First-principles data

| Crystal | Case | Method | Remark | sum of Ge atomic spin populations [electrons] | sum of H atomic spin populations [electrons] |
|---|---|---|---|---|---|
| Ge | interstitial hydrogen atom, at the measured lattice, charge 0, spin 1/2, about D3d symmetry | PBEsol on HSE06 geometries | this charge is never the stable one; probably depends on the cell's size | 0.97 | 0.03 |